First-principles data

Ti4N5 (space group #12), keeping the Zr4N5 lattice by HSE06 hybrid DFT → density of states within about 0.2 eV of the Fermi level 0.215 states/eV per atom
Sn3Sc4Ge (space group #25), -1% strain applied along the [001] axis by DFT (PBEsol) → density of states within about 0.2 eV of the Fermi level 0.579 states/eV per atom, energy relative to the unstrained cell 1.324 meV/atom, uniaxial stress, positive in tension -1.787 GPa
ReMnSr2O6 (space group #225), at 16 GPa by AM05 (remark: doubtful) → density of states within about 0.2 eV of the Fermi level 0.303 states/eV per atom, spin polarisation near the Fermi level -4.76 %, largest spin moment on one atom 2.087 μB
A15 V3Ir (space group Pm-3n), +2.4% biaxial strain in the (110) plane, other dimensions held by r2SCAN meta-GGA (remark: doubtful) → density of states within about 0.2 eV of the Fermi level 0.612 states/eV per atom
OsMn2Si (space group #216), keeping the Mn2FeSi lattice by DFT (PBEsol) → density of states within about 0.2 eV of the Fermi level 0.309 states/eV per atom, mean Fermi velocity 2.702 10⁵ m/s, spin polarisation near the Fermi level 24.59 %, largest spin moment on one atom 2.040 μB
V2Zr2B3 (space group #12) by DFT-LDA → density of states within about 0.2 eV of the Fermi level 0.685 states/eV per atom
Zr2CoSb (space group P21/m) by DFT (PBEsol) → density of states within about 0.2 eV of the Fermi level 0.766 states/eV per atom, shear modulus (Hill average) 60.03 GPa, Young's modulus (Hill average) 156.4 GPa, Poisson's ratio (Hill average) 0.303, longitudinal speed of sound in a polycrystal 5.199 km/s, transverse speed of sound in a polycrystal 2.764 km/s
Fe3Se (space group #63) by DFT (PBEsol) → density of states within about 0.2 eV of the Fermi level 0.892 states/eV per atom, spin polarisation near the Fermi level -20.21 %, shear modulus (Hill average) 56.91 GPa, Young's modulus (Hill average) 151.2 GPa, largest spin moment on one atom 2.701 μB, Poisson's ratio (Hill average) 0.329
Pt2Ge3 (space group #194) by DFT-LDA → density of states within about 0.2 eV of the Fermi level 0.375 states/eV per atom
1T-VSe2 (space group #164), at 1 GPa by rVV10 → density of states within about 0.2 eV of the Fermi level 0.541 states/eV per atom, mean Fermi velocity 2.994 10⁵ m/s, spin polarisation near the Fermi level 2.73 %, largest spin moment on one atom 0.784 μB
Zr3N2 (space group R-3c) by DFT-LDA → density of states within about 0.2 eV of the Fermi level 0.460 states/eV per atom
MnWTi (space group #107), -1% (110) biaxial strain by DFT-LDA → density of states within about 0.2 eV of the Fermi level 0.460 states/eV per atom, mean Fermi velocity 5.254 10⁵ m/s